First-principles data

We ran EAM (force field) on tetragonal Au2 Ta5 W1 (space group P$\bar{4}$m2, No. 115) and found that its aggregate shear-wave velocity V$_{S}$ is 1.908 km s⁻¹ and its Debye temperature from elastic constants is 241.8 K.
When triclinic B1 C3 Co2 Gd2 (space group P1, No. 1) is calculated with PET-OMat-S (machine-learned potential), the aggregate shear-wave velocity V$_{S}$ is 3.008 km s⁻¹ and the Debye temperature from elastic constants is 427.5 K.
We ran PET-OMAD-S (machine-learned potential) on monoclinic Li4 S5 Se1 Si2 (space group Cm, No. 8) and found that its aggregate shear-wave velocity V$_{S}$ is 2.651 km s⁻¹ and its Debye temperature from elastic constants is 326.4 K.
We ran PET-MAD-S 1.6 (machine-learned potential) on orthorhombic Ag3 Hg1 Nb6 (space group Amm2, No. 38) and found that its aggregate shear-wave velocity V$_{S}$ is 2.009 km s⁻¹ and its Debye temperature from elastic constants is 257.0 K.